Relaxed structures from a DFT study of Ta on Al's site in Ga3AlP4 (P-43m)

They can include metastable forms and reference structures, such as a clean host or a free molecule. Learned potentials proposed many of the starting structures, and made any amorphous part.

A periodic cell (Al5Ga18P24Ta, charge +2), relaxed in HSE06:
48
Lattice="-5.4595 -5.4595 5.4595 -5.4595 5.4595 5.4595 -5.4595 0 -10.9189" pbc="T T T"
P -6.821 1.37 -6.815
Ga -8.144 -2.69 -5.499
Al -5.459 -0.001 -5.447
Ga -8.162 2.706 -5.407
P -9.531 -4.059 -4.067
P -6.818 -1.367 -4.085
P -9.548 1.351 -4.093
P -12.289 4.083 -4.085
Ga -2.775 -0.041 -2.767
Ga -10.957 -2.684 -2.69
Ga -8.179 -0.007 -2.724
Ga -10.857 2.706 -2.698
Ga -5.467 2.72 -2.725
P -6.821 -4.085 -1.368
P -9.537 -1.367 -1.361
P -4.113 -1.362 -1.365
P -12.273 1.368 -1.366
P -6.83 1.364 -1.369
P -9.549 4.103 -1.35
Ga -8.19 -2.746 0
Al -10.9 0.001 -0.001
Al -5.48 -0.001 -0.003
Ga -8.189 2.717 -0.002
P -6.831 4.104 1.35
P -9.56 -4.085 1.366
P -12.268 -1.359 1.361
P -6.842 -1.367 1.359
P -9.548 1.364 1.364
P -4.109 1.367 1.362
Ga -5.423 -2.684 2.687
Ga -8.2 -0.008 2.722
Ga -10.914 2.717 2.72
Ga -5.523 2.706 2.694
Ga -13.607 -0.041 2.765
Ga -2.76 0.052 2.76
P -6.848 -4.063 4.067
P -9.564 -1.367 4.083
P -4.09 -1.358 4.092
P -6.831 1.351 4.089
P -4.098 4.088 4.086
Al -10.921 -0.001 5.446
Ga -8.218 2.705 5.404
Ta -5.464 -5.43 5.464
Ga -8.236 -2.689 5.495
Al -5.459 0.01 5.457
P -6.829 -1.354 6.823
P -9.56 1.368 6.817
Ga -8.159 0.052 8.156

A periodic cell (Al5Ga18P24Ta, charge +1, net moment 1 μB), relaxed in HSE06:
48
Lattice="-5.4595 -5.4595 5.4595 -5.4595 5.4595 5.4595 -5.4595 0 -10.9189" pbc="T T T"
P -6.802 1.356 -6.825
Ga -8.152 -2.686 -5.482
Al -5.443 0.005 -5.45
Ga -8.164 2.695 -5.438
P -9.531 -4.037 -4.076
P -6.811 -1.348 -4.092
P -9.549 1.349 -4.093
Ga -10.936 -2.687 -2.699
Ga -8.181 -0.001 -2.723
Ga -2.752 -0.029 -2.747
Ga -10.887 2.697 -2.704
Ga -5.465 2.731 -2.724
P -6.831 -4.082 -1.375
P -4.102 -1.369 -1.359
P -9.548 -1.35 -1.352
P -12.284 1.359 -1.352
P -6.824 1.37 -1.365
P -9.556 4.098 -1.361
Ga -8.19 -2.73 -0.002
Al -10.913 0.003 0.01
Al -5.468 0.003 -0.012
Ga -8.189 2.729 -0.002
P -6.832 -1.351 1.35
P -4.098 1.36 1.349
P -9.549 -4.082 1.372
P -12.279 -1.368 1.356
P -9.554 1.371 1.361
P -6.824 4.098 1.359
Ga -5.444 -2.687 2.696
Ga -13.628 -0.029 2.744
Ga -8.198 -0.001 2.72
Ga -2.74 0.033 2.74
Ga -10.916 2.73 2.72
Ga -5.492 2.699 2.702
P -6.848 -4.038 4.075
P -4.089 -1.351 4.087
P -9.57 -1.347 4.089
P -6.83 1.35 4.09
P -4.091 4.046 4.087
Al -10.938 0.005 5.448
Ga -8.217 2.693 5.435
Ta -5.464 -5.445 5.464
Ga -8.228 -2.686 5.476
Al -5.46 0.006 5.458
P -6.832 -1.35 6.829
P -9.579 1.354 6.826
P -6.837 4.04 6.836
Ga -8.18 0.031 8.176

A periodic cell (Al5Ga18P24Ta, net moment 2 μB), relaxed in HSE06:
48
Lattice="-5.4595 -5.4595 5.4595 -5.4595 5.4595 5.4595 -5.4595 0 -10.9189" pbc="T T T"
P -6.81 1.353 -6.833
Ga -8.17 -2.706 -5.462
Al -5.449 0.001 -5.467
Ga -8.171 2.709 -5.464
P -9.519 -4.053 -4.057
P -6.811 -1.347 -4.096
P -9.555 1.366 -4.099
Ga -2.751 0.001 -2.751
Ga -10.921 -2.703 -2.714
Ga -5.457 -2.725 -2.732
Ga -8.192 0.003 -2.734
Ga -10.916 2.708 -2.71
P -6.818 -4.083 -1.354
P -4.093 -1.367 -1.367
P -9.557 -1.344 -1.352
P -6.826 1.369 -1.371
P -9.55 4.095 -1.368
P -12.286 1.353 -1.348
Ga -8.191 -2.72 -0.002
Al -10.92 0.004 0.019
Al -5.46 0.004 -0.02
Ga -8.19 2.731 -0.002
P -6.824 -1.345 1.349
P -4.095 1.353 1.346
P -9.563 -4.083 1.351
P -12.287 -1.366 1.365
P -9.552 1.37 1.369
P -6.83 4.095 1.365
Ga -10.923 -2.725 2.728
Ga -5.459 -2.702 2.71
Ga -13.629 0.001 2.748
Ga -8.189 0.003 2.731
Ga -2.747 0.002 2.741
Ga -5.463 2.71 2.708
P -6.861 -4.053 4.054
P -4.102 -1.358 4.103
P -9.569 -1.347 4.094
P -6.824 1.366 4.095
P -4.067 4.059 4.063
Ta -5.464 -5.449 5.462
Ga -8.209 -2.706 5.457
Al -10.932 0.002 5.465
Al -5.461 0.006 5.459
Ga -8.209 2.707 5.461
P -6.819 -1.358 6.814
P -9.571 1.353 6.832
P -6.857 4.053 6.858
Ga -8.174 0.003 8.175

A periodic cell (Al5Ga18P24Ta, charge -1, net moment 1 μB), relaxed in HSE06:
48
Lattice="-5.4595 -5.4595 5.4595 -5.4595 5.4595 5.4595 -5.4595 0 -10.9189" pbc="T T T"
P -6.79 1.35 -6.848
Ga -8.175 -2.699 -5.457
Al -5.44 0.002 -5.48
Ga -8.176 2.697 -5.492
P -9.524 -4.069 -4.081
P -6.798 -1.339 -4.1
P -9.554 1.358 -4.101
Ga -10.902 -2.701 -2.734
Ga -5.452 -2.723 -2.733
Ga -8.19 0.005 -2.739
Ga -2.735 0.002 -2.744
Ga -10.935 2.702 -2.72
P -6.819 -4.084 -1.36
P -4.081 -1.376 -1.369
P -6.822 1.372 -1.374
P -9.548 4.086 -1.38
P -9.556 -1.337 -1.348
P -12.291 1.347 -1.341
Ga -8.19 -2.72 -0.007
Al -10.928 0.002 0.018
Al -5.449 0.002 -0.029
Ga -8.186 2.735 -0.005
P -9.559 -4.084 1.349
P -6.822 -1.339 1.335
P -4.083 1.349 1.326
P -12.293 -1.379 1.356
P -9.553 1.372 1.362
P -6.822 4.087 1.367
Ga -10.921 -2.722 2.721
Ga -5.469 -2.699 2.717
Ga -13.638 0.001 2.728
Ga -8.186 0.005 2.727
Ga -2.729 0.001 2.723
Ga -5.439 2.701 2.709
P -6.845 -4.069 4.062
P -9.575 -1.339 4.09
P -4.092 -1.345 4.091
P -6.821 1.358 4.091
P -4.076 4.069 4.069
Ga -8.194 -2.701 5.439
Ta -5.461 -5.455 5.457
Al -10.934 0.005 5.468
Al -5.456 0.003 5.452
Ga -8.202 2.697 5.478
P -6.818 -1.346 6.812
P -9.582 1.347 6.838
P -6.843 4.065 6.84
Ga -8.182 -0.003 8.181

A periodic cell (Al5Ga18P24Ta, charge -2), relaxed in HSE06:
48
Lattice="-5.4595 -5.4595 5.4595 -5.4595 5.4595 5.4595 -5.4595 0 -10.9189" pbc="T T T"
P -6.822 1.341 -6.848
Ga -8.201 -2.739 -5.46
Al -5.462 -0.009 -5.489
Ga -8.192 2.708 -5.5
P -9.543 -4.101 -4.081
P -6.818 -1.357 -4.111
P -9.567 1.357 -4.11
P -4.117 1.357 -4.127
Ga -8.204 -0.004 -2.751
Ga -2.753 -0.005 -2.762
Ga -10.91 -2.73 -2.741
Ga -5.472 -2.732 -2.731
Ga -10.953 2.703 -2.732
Ga -5.468 2.724 -2.742
P -4.103 -1.38 -1.381
P -9.567 -1.346 -1.352
P -12.292 1.334 -1.352
P -6.831 1.351 -1.378
P -9.558 4.078 -1.374
Ga -8.199 -2.728 -0.009
Al -10.938 -0.011 0.017
Al -5.461 -0.012 -0.026
Ta -0.014 -0.004 -0.007
Ga -8.202 2.721 -0.01
P -6.83 -1.354 1.341
P -4.107 1.339 1.339
P -12.292 -1.384 1.368
P -1.395 -1.377 1.38
P -9.568 1.356 1.367
P -6.846 4.075 1.353
Ga -5.477 -2.737 2.724
Ga -13.642 -0.007 2.738
Ga -8.194 -0.003 2.733
Ga -2.76 -0.018 2.732
Ga -5.442 2.712 2.719
P -6.858 -4.1 4.062
P -9.585 -1.352 4.09
P -4.119 -1.372 4.103
P -12.284 1.357 4.11
P -6.829 1.358 4.092
Ga -8.2 -2.735 5.433
Al -10.941 -0.01 5.472
Al -5.471 -0.013 5.452
Ga -8.205 2.706 5.48
P -6.819 -1.378 6.797
P -9.573 1.338 6.826
Ga -8.176 -0.022 8.165
P -9.543 -1.366 9.528

A periodic cell (Al5Ga18P24Ta, charge +2), relaxed in DD-RSH-CAM with forces of up to 0.14 eV/Å left:
48
Lattice="-5.4595 -5.4595 5.4595 -5.4595 5.4595 5.4595 -5.4595 0 -10.9189" pbc="T T T"
P -6.816 1.367 -6.812
Ga -8.14 -2.684 -5.501
Al -5.457 0.002 -5.446
Ga -8.156 2.701 -5.4
P -9.53 -4.062 -4.068
P -6.812 -1.36 -4.09
P -9.553 1.345 -4.095
Ga -2.779 -0.046 -2.774
Ga -10.957 -2.68 -2.686
Ga -8.178 -0.008 -2.723
Ga -10.852 2.702 -2.695
Ga -5.465 2.72 -2.724
P -6.817 -4.087 -1.364
P -9.543 -1.359 -1.355
P -4.119 -1.356 -1.362
P -12.269 1.365 -1.361
P -6.826 1.362 -1.365
P -9.554 4.107 -1.346
Ga -8.19 -2.742 -0.002
Al -10.9 0.003 0.002
Al -5.481 0.002 -0.005
Ga -8.19 2.716 -0.002
P -6.827 4.107 1.343
P -9.563 -4.086 1.361
P -12.262 -1.356 1.359
P -6.836 -1.361 1.353
P -9.553 1.361 1.362
P -4.114 1.365 1.358
Ga -5.422 -2.681 2.682
Ga -8.201 -0.009 2.72
Ga -10.915 2.719 2.719
Ga -5.528 2.703 2.691
Ga -13.602 -0.045 2.771
Ga -2.767 0.057 2.765
P -6.849 -4.064 4.067
P -9.568 -1.359 4.088
P -4.097 -1.356 4.097
P -6.826 1.344 4.092
P -4.088 4.081 4.081
Al -10.923 0.002 5.445
Ga -8.224 2.7 5.396
Ta -5.463 -5.442 5.464
Ga -8.24 -2.684 5.497
Al -5.46 0.01 5.458
P -6.824 -1.353 6.82
P -9.563 1.365 6.813
P -6.84 4.075 6.841
Ga -8.153 0.057 8.151

A periodic cell (Al5Ga18P24Ta, charge +1, net moment 1 μB), relaxed in DD-RSH-CAM:
48
Lattice="-5.4595 -5.4595 5.4595 -5.4595 5.4595 5.4595 -5.4595 0 -10.9189" pbc="T T T"
P -6.801 1.359 -6.82
Ga -8.149 -2.685 -5.484
Al -5.446 0.005 -5.456
Ga -8.163 2.697 -5.431
P -9.532 -4.034 -4.077
P -6.801 -1.346 -4.099
P -9.553 1.345 -4.093
Ga -2.751 -0.027 -2.751
Ga -10.938 -2.683 -2.699
Ga -8.182 -0.009 -2.725
Ga -10.886 2.7 -2.704
Ga -5.462 2.724 -2.725
P -6.824 -4.09 -1.366
P -4.11 -1.361 -1.362
P -6.82 1.36 -1.365
P -9.555 4.1 -1.353
P -9.553 -1.346 -1.344
P -12.275 1.358 -1.349
Ga -8.19 -2.734 -0.002
Al -10.916 0.003 0.011
Al -5.466 0.003 -0.011
Ga -8.19 2.717 -0.002
P -6.826 -1.349 1.343
P -4.105 1.359 1.348
P -9.555 -4.09 1.362
P -12.271 -1.363 1.361
P -9.559 1.359 1.362
P -6.826 4.098 1.351
Ga -5.441 -2.685 2.695
Ga -13.63 -0.026 2.746
Ga -8.198 -0.009 2.721
Ga -2.743 0.037 2.743
Ga -10.918 2.724 2.72
Ga -5.494 2.701 2.701
P -6.848 -4.035 4.075
P -9.58 -1.344 4.096
P -4.093 -1.345 4.095
P -6.827 1.344 4.09
P -4.085 4.047 4.085
Ga -8.218 2.696 5.427
Ta -5.464 -5.444 5.463
Ga -8.232 -2.685 5.479
Al -10.937 0.005 5.455
Al -5.461 0.011 5.459
P -6.828 -1.344 6.823
P -9.579 1.357 6.819
P -6.841 4.042 6.836
Ga -8.176 0.038 8.172

A periodic cell (Al5Ga18P24Ta, net moment 2 μB), relaxed in DD-RSH-CAM:
48
Lattice="-5.4595 -5.4595 5.4595 -5.4595 5.4595 5.4595 -5.4595 0 -10.9189" pbc="T T T"
P -6.806 1.349 -6.831
Ga -8.168 -2.704 -5.462
Al -5.448 0.001 -5.468
Ga -8.17 2.707 -5.465
P -9.517 -4.052 -4.055
P -6.807 -1.343 -4.098
P -9.558 1.363 -4.101
Ga -2.752 0.001 -2.752
Ga -10.92 -2.701 -2.712
Ga -5.457 -2.725 -2.731
Ga -8.192 0.003 -2.734
Ga -10.916 2.706 -2.708
P -6.815 -4.085 -1.35
P -4.095 -1.365 -1.365
P -6.824 1.366 -1.369
P -9.552 4.097 -1.366
P -9.559 -1.34 -1.347
P -12.284 1.349 -1.344
Ga -8.191 -2.72 -0.002
Al -10.92 0.004 0.02
Al -5.46 0.004 -0.022
Ga -8.19 2.731 -0.002
P -9.566 -4.085 1.348
P -6.822 -1.34 1.344
P -4.097 1.349 1.342
P -12.285 -1.364 1.362
P -9.555 1.367 1.367
P -6.828 4.097 1.363
Ga -10.923 -2.725 2.728
Ga -5.459 -2.7 2.709
Ga -13.628 0 2.749
Ga -8.188 0.003 2.732
Ga -2.749 0.002 2.743
Ga -5.463 2.709 2.706
P -6.863 -4.052 4.052
P -4.105 -1.356 4.107
P -9.573 -1.343 4.096
P -6.821 1.364 4.098
P -4.066 4.058 4.062
Ta -5.464 -5.449 5.462
Ga -8.211 -2.704 5.457
Al -10.933 0.002 5.466
Al -5.461 0.007 5.459
Ga -8.211 2.705 5.461
P -6.815 -1.356 6.81
P -9.575 1.349 6.831
P -6.859 4.052 6.86
Ga -8.172 0.002 8.173

A periodic cell (Al5Ga18P24Ta, charge -1, net moment 1 μB), relaxed in DD-RSH-CAM:
48
Lattice="-5.4595 -5.4595 5.4595 -5.4595 5.4595 5.4595 -5.4595 0 -10.9189" pbc="T T T"
P -6.786 1.347 -6.846
Ga -8.172 -2.696 -5.458
Al -5.44 0.002 -5.48
Ga -8.173 2.696 -5.49
P -9.521 -4.065 -4.079
P -6.794 -1.336 -4.102
P -9.556 1.356 -4.104
Ga -10.902 -2.698 -2.732
Ga -5.452 -2.724 -2.733
Ga -8.19 0.005 -2.739
Ga -2.736 0.001 -2.746
Ga -10.933 2.7 -2.718
P -6.816 -4.086 -1.357
P -4.084 -1.373 -1.367
P -6.82 1.369 -1.371
P -9.55 4.089 -1.377
P -9.558 -1.334 -1.344
P -12.289 1.344 -1.338
Ga -8.19 -2.721 -0.007
Al -10.928 0.003 0.019
Al -5.449 0.002 -0.03
Ga -8.186 2.734 -0.005
P -9.563 -4.087 1.346
P -6.82 -1.335 1.331
P -4.085 1.346 1.322
P -12.29 -1.377 1.353
P -9.555 1.37 1.36
P -6.82 4.09 1.364
Ga -10.922 -2.723 2.722
Ga -5.468 -2.696 2.715
Ga -13.636 0.001 2.73
Ga -8.185 0.005 2.727
Ga -2.731 0.001 2.724
Ga -5.44 2.7 2.707
P -6.847 -4.066 4.06
P -9.579 -1.335 4.091
P -4.096 -1.343 4.094
P -6.818 1.356 4.093
P -4.074 4.066 4.068
Ga -8.197 -2.698 5.439
Ta -5.462 -5.455 5.458
Al -10.934 0.005 5.468
Al -5.456 0.003 5.452
Ga -8.205 2.694 5.475
P -6.815 -1.344 6.809
P -9.585 1.344 6.836
P -6.847 4.06 6.842
Ga -8.18 -0.003 8.18

A periodic cell (Al5Ga18P24Ta, charge -2), relaxed in DD-RSH-CAM with forces of up to 0.12 eV/Å left:
48
Lattice="-5.4595 -5.4595 5.4595 -5.4595 5.4595 5.4595 -5.4595 0 -10.9189" pbc="T T T"
P -6.818 1.338 -6.845
Ga -8.198 -2.738 -5.461
Al -5.462 -0.01 -5.489
Ga -8.192 2.708 -5.502
P -9.539 -4.101 -4.079
P -6.815 -1.353 -4.113
P -9.571 1.357 -4.114
P -4.12 1.354 -4.131
Ga -8.205 -0.003 -2.752
Ga -2.755 -0.007 -2.764
Ga -10.909 -2.729 -2.74
Ga -5.473 -2.732 -2.731
Ga -10.953 2.702 -2.73
Ga -5.467 2.723 -2.741
P -4.105 -1.378 -1.378
P -6.829 1.349 -1.376
P -9.56 4.08 -1.372
P -9.569 -1.342 -1.348
P -12.288 1.329 -1.348
Ga -8.2 -2.727 -0.01
Al -10.937 -0.011 0.02
Al -5.462 -0.013 -0.028
Ta -0.016 -0.006 -0.004
Ga -8.202 2.72 -0.01
P -6.828 -1.35 1.338
P -4.111 1.335 1.335
P -12.29 -1.384 1.365
P -1.4 -1.379 1.385
P -9.57 1.354 1.365
P -6.842 4.076 1.35
Ga -5.478 -2.736 2.722
Ga -13.639 -0.009 2.74
Ga -8.192 -0.002 2.734
Ga -2.765 -0.015 2.736
Ga -5.441 2.712 2.718
P -6.86 -4.1 4.06
P -4.123 -1.372 4.107
P -9.588 -1.348 4.093
P -12.281 1.355 4.113
P -6.826 1.358 4.095
Ga -8.202 -2.734 5.433
Al -10.941 -0.01 5.471
Al -5.47 -0.011 5.452
Ga -8.207 2.704 5.48
P -6.815 -1.377 6.793
P -9.577 1.335 6.823
Ga -8.171 -0.021 8.16
P -9.539 -1.363 9.525

A periodic cell (Al5Ga18P24Ta, charge -2, net moment 2 μB), relaxed in DD-RSH-CAM:
48
Lattice="-5.4595 -5.4595 5.4595 -5.4595 5.4595 5.4595 -5.4595 0 -10.9189" pbc="T T T"
P -9.569 -1.347 -6.807
P -6.789 1.346 -6.847
Al -5.441 0.01 -5.473
Ga -8.169 2.698 -5.489
Ga -8.189 -2.709 -5.448
P -9.536 -4.081 -4.094
P -6.801 -1.326 -4.103
P -9.558 1.363 -4.101
Ga -10.896 -2.713 -2.743
Ga -5.461 -2.709 -2.73
Ga -13.632 0.003 -2.741
Ga -8.191 0.013 -2.734
Ga -2.734 0.016 -2.731
Ga -10.935 2.7 -2.708
P -6.82 -4.076 -1.351
P -14.963 -1.386 -1.41
P -4.09 -1.369 -1.36
P -6.818 1.378 -1.369
P -9.554 4.095 -1.374
P -9.562 -1.33 -1.344
P -12.292 1.343 -1.329
Ga -8.188 -2.699 -0.002
Al -10.926 0.002 0.024
Al -5.455 0.005 -0.024
Ga -8.191 2.739 -0.002
P -9.559 -4.076 1.348
P -6.815 -1.331 1.341
P -4.09 1.35 1.328
P -12.29 -1.372 1.359
P -1.435 -1.414 1.427
P -9.562 1.378 1.367
P -6.829 4.094 1.371
Ga -10.918 -2.711 2.725
Ga -5.474 -2.713 2.737
Ga -13.643 0.014 2.727
Ga -8.188 0.012 2.728
Ga -2.748 0.01 2.737
Ga -5.44 2.71 2.712
P -6.832 -4.08 4.082
P -9.579 -1.327 4.097
P -6.822 1.362 4.097
Ga -8.189 -2.709 5.436
Al -10.941 0.006 5.472
Al -5.463 -0.002 5.46
Ga -8.218 2.69 5.479
Ta -5.476 5.395 5.476
P -6.811 -1.353 6.806
P -9.59 1.339 6.844

A periodic cell (Al5Ga18P24Ta, charge -1, net moment 3 μB), relaxed in DD-RSH-CAM:
48
Lattice="-5.4595 -5.4595 5.4595 -5.4595 5.4595 5.4595 -5.4595 0 -10.9189" pbc="T T T"
P -6.799 1.349 -6.84
Al -5.442 0.01 -5.468
Ga -8.165 2.709 -5.478
Ga -8.187 -2.718 -5.449
P -9.538 -4.078 -4.093
P -6.806 -1.33 -4.105
P -9.56 1.375 -4.104
Ga -13.621 0.004 -2.753
Ga -10.9 -2.722 -2.74
Ga -5.462 -2.708 -2.732
Ga -8.191 0.014 -2.739
Ga -2.737 0.022 -2.736
Ga -10.929 2.705 -2.701
P -6.82 -4.079 -1.354
P -14.947 -1.392 -1.426
P -4.093 -1.36 -1.364
P -9.561 -1.332 -1.354
P -6.818 1.376 -1.374
P -9.553 4.101 -1.37
P -12.289 1.345 -1.334
Ga -8.186 -2.695 -0.005
Al -10.919 0.003 0.021
Al -5.46 0.008 -0.023
Ga -8.19 2.739 -0.004
P -9.553 -4.077 1.346
P -6.813 -1.331 1.347
P -4.095 1.353 1.336
P -12.286 -1.362 1.364
P -1.458 -1.427 1.448
P -9.558 1.374 1.368
P -6.831 4.1 1.366
Ga -10.914 -2.71 2.725
Ga -5.473 -2.721 2.734
Ga -13.641 0.02 2.732
Ga -8.185 0.012 2.73
Ga -5.448 2.718 2.708
Ga -2.762 0.011 2.752
P -6.83 -4.079 4.083
P -4.116 -1.361 4.117
P -9.569 -1.333 4.098
P -6.82 1.375 4.099
Ga -8.189 -2.72 5.44
Al -10.938 0.004 5.465
Al -5.463 0.001 5.459
Ga -8.225 2.698 5.47
Ta -5.48 5.371 5.481
P -6.803 -1.365 6.799
P -9.585 1.341 6.84

A periodic cell (Al5Ga18P24Ta, charge -1, net moment 3 μB), relaxed in HSE06:
48
Lattice="-5.4595 -5.4595 5.4595 -5.4595 5.4595 5.4595 -5.4595 0 -10.9189" pbc="T T T"
P -6.807 1.355 -6.84
Al -5.446 0.011 -5.468
Ga -8.17 2.715 -5.477
Ga -8.188 -2.72 -5.447
P -9.542 -4.081 -4.097
P -6.809 -1.331 -4.101
P -9.556 1.373 -4.1
Ga -13.624 -0.001 -2.751
Ga -10.9 -2.726 -2.741
Ga -5.462 -2.708 -2.734
Ga -8.187 0.017 -2.733
Ga -2.733 0.022 -2.734
Ga -10.925 2.709 -2.703
P -6.821 -4.079 -1.358
P -4.096 -1.358 -1.365
P -9.558 -1.336 -1.358
P -6.813 1.377 -1.37
P -9.549 4.101 -1.367
P -12.293 1.352 -1.345
Ga -8.186 -2.699 -0.005
Al -10.924 0.004 0.011
Al -5.458 0.009 -0.012
Ga -8.189 2.737 -0.002
P -9.552 -4.077 1.35
P -4.09 1.36 1.345
P -12.283 -1.362 1.364
P -1.455 -1.426 1.447
P -6.82 -1.336 1.351
P -9.564 1.374 1.363
P -6.831 4.101 1.363
Ga -10.914 -2.71 2.726
Ga -5.473 -2.725 2.734
Ga -13.644 0.02 2.728
Ga -8.188 0.017 2.726
Ga -5.451 2.72 2.711
Ga -2.76 0.007 2.751
P -6.826 -4.082 4.085
P -4.115 -1.367 4.116
P -9.564 -1.334 4.095
P -6.824 1.372 4.098
Ga -8.186 -2.723 5.438
Al -10.933 0.006 5.464
Al -5.461 -0.002 5.459
Ga -8.223 2.703 5.467
Ta -5.483 5.37 5.483
P -6.804 -1.368 6.8
P -9.576 1.346 6.84
P -9.494 -1.39 9.495

A periodic cell (Al5Ga18P24Ta, charge -2, net moment 2 μB), relaxed in HSE06:
48
Lattice="-5.4595 -5.4595 5.4595 -5.4595 5.4595 5.4595 -5.4595 0 -10.9189" pbc="T T T"
P -9.564 -1.351 -6.812
P -6.796 1.351 -6.848
Al -5.447 0.013 -5.472
Ga -8.173 2.707 -5.487
Ga -8.194 -2.713 -5.445
P -9.543 -4.09 -4.098
P -6.805 -1.328 -4.099
P -9.557 1.363 -4.101
Ga -10.897 -2.717 -2.747
Ga -5.461 -2.711 -2.73
Ga -13.638 -0.003 -2.734
Ga -8.19 0.017 -2.734
Ga -2.729 0.014 -2.729
Ga -10.932 2.707 -2.71
P -6.823 -4.078 -1.355
P -14.974 -1.38 -1.403
P -4.093 -1.367 -1.36
P -9.56 -1.333 -1.351
P -6.815 1.376 -1.366
P -9.553 4.096 -1.367
P -12.297 1.351 -1.338
Ga -8.188 -2.701 -0.004
Al -10.931 0.003 0.013
Al -5.454 0.006 -0.013
Ga -8.19 2.735 -0.001
P -6.82 -1.335 1.347
P -4.086 1.357 1.335
P -9.555 -4.077 1.35
P -12.287 -1.371 1.361
P -1.427 -1.408 1.42
P -9.567 1.375 1.364
P -6.828 4.096 1.365
Ga -10.917 -2.714 2.726
Ga -5.474 -2.718 2.74
Ga -13.648 0.013 2.724
Ga -8.187 0.017 2.728
Ga -2.742 0.006 2.732
Ga -5.443 2.715 2.715
P -6.827 -4.089 4.086
P -9.573 -1.33 4.094
P -6.823 1.362 4.099
Ga -8.182 -2.713 5.434
Al -10.934 0.01 5.471
Al -5.46 -0.008 5.459
Ga -8.215 2.698 5.478
Ta -5.477 5.399 5.476
P -6.814 -1.354 6.808
P -9.582 1.343 6.847
